First-principles data

## Pd$_2$Al$_3$ [P-3m1], vacancy–N complex (V$_\text{Al}$–N$_\text{i}$), V_Al on the 1a site
r2SCAN + defect scattering theory results
remark: not checked against measurements; only metastable, as the same atoms are lower as a pair
average residual resistivity per at.% over crystal directions, dilute limit: 41.1 μΩ cm per at.%
a-axis residual resistivity per atomic percent in the dilute limit: 33.3 μΩ cm per at.%
dilute-limit defect resistivity per at.% for current along c: 56.8 μΩ cm per at.%

## rutile GeO2 [P42/mnm], Y on Ge's site, charge +1, spin 1, about C2v symmetry, nucleus: O with 2 Ge at 1.82 Å and 1 Y at 2.11 Å, 2.88 Å from the atom with the most spin, mean of 2 alike
DD-PBE0 on HSE06 geometries results
remark: the sign means little, as η is near 1
C$_Q$(¹⁷O): -5.85 MHz

## clean Ir(111), ordered monolayer of the thiol C11H24OS (R-SH → RS* + ½ H2, R = 11-hydroxyundecyl), Γ = 4.49 molecules nm⁻², 2/cell
BEEF-vdW on rev-vdW-DF2 geometries results
remark: not checked against measurements
work function Φ of the uncoated substrate: 5.72 eV

## theta-aluminum(III) oxide, Mg–Mg complex (Mg$_\text{Al}$–Mg$_\text{Al}$), charge 0, spin 1, on the Al site with 6 O at a mean 1.93 Å and the Al site with 6 O at a mean 1.93 Å, about Ci symmetry, nucleus: Mg with 6 O at 1.96 to 2.13 Å, part of the defect, 2.13 Å from the atom with the most spin, mean of 2 alike
PBEsol on HSE06 geometries results
remark: the isotropic part lacks core polarization
²⁵Mg isotropic hyperfine coupling constant: 0.90 MHz
anisotropic ²⁵Mg hyperfine coupling constant b (A∥ = a + 2b): -0.09 MHz